First-principles data

formula & space group & system & functional & remark & formation energy [eV] \\
\hline
monoclinic Ta₂ReS₅Se & #8 & neutral interstitial S, relative to the pure elements, supercell of 36 atoms & rVV10 & - & 2.04 \\
ordered Mg$_{0.5}$Cd$_{0.25}$Zn$_{0.25}$O & Cm & $\mathrm{V_{O}}$[0] (next to 2 Cd, 1 Mg and 1 Zn), 32 atoms per supercell, pure elements as reference & DFT (LDA) & doubtful: it includes the strain energy of another functional's geometry & 3.17 \\
Rb-Ca-Mg-Bi compound Rb$_2$CaMgBi$_2$ & P$\bar{4}$m2 & $\mathrm{Ca_{Mg}}$[0], 24 atoms per supercell, pure elements as reference & DFT-PBEsol & - & -0.53 \\
Mg-Hf-Al compound MgHf$_{12}$Al$_3$ & P4/mmm & $\mathrm{Hf_{i}}$[0], 32 atoms per supercell, pure elements as reference & DFT-r2SCAN & - & 5.05 \\
rubidium magnesium antimonide (RbMg$_4$Sb$_3$) & P4/mmm & $\mathrm{Cu_{i}}$[0], 32 atoms per supercell, pure elements as reference & vdW-DF3-opt2 & doubtful: it includes the strain energy of another functional's geometry & 1.32 \\
Mg-Hf-Al compound MgHfAl$_2$ & P4/mmm & $\mathrm{Mg_{Hf}}$[0], 32 atoms per supercell, pure elements as reference & MACE-MPA-0 (machine-learned potential) & - & 1.39 \\
sodium lanthanum hafnium oxide (NaLaHf$_2$O$_6$) & Imm2 & $\mathrm{F_{i}}$[0], 30 atoms per supercell, pure elements as reference & DFT-HSE06 & - & -0.44 \\
Sr2MgAg3Bi4 & P-4m2 & neutral Mg interstitial, 30-atom cell, from the pure elements & PET-OMat-S (machine-learned potential) & - & 1.63 \\